Simulation summary

1. Ca-substituted GaSb (F-43m, 3.12% Ca occupancy on the Ga site, 5.5×10²⁰ cm⁻³), periodic array of neutral dopants, at the undoped r2SCAN+rVV10 lattice, site symmetry 3m: r2SCAN meta-GGA (remark: not checked against measurements; another form is close in energy, and other methods may prefer it) mean nearest-neighbor distance of Ca 3.174 Å, shortest nearest-neighbor distance of Ca 2.949 Å, longest nearest-neighbor distance of Ca 4.439 Å, displacement of Ca from the lattice site 2.23 Å, mean nearest-neighbor distance of the replaced atom in the undoped host 2.643 Å, computed change in the band gap from the dopants' lattice strain alone -0.030 eV